[rev-vdW-DF2] Mo(CH2CHCH2)Cp(CO)2 adsorbed on Mo(110) precovered with 9.1 CO per nm², periodic surface cell of 1.75 square nanometres: nearest-neighbour distance from adsorbate Mo to surface Mo = 2.84 angstrom, minimum adsorbate–surface C–Mo distance = 2.14 angstrom, minimum adsorbate–surface H–Mo distance = 2.00 angstrom, minimum adsorbate–surface O–Mo distance = 2.11 angstrom, maximum Mo-C bond length within the adsorbate = 2.48 angstrom, maximum C-H bond length within the adsorbate = 1.17 angstrom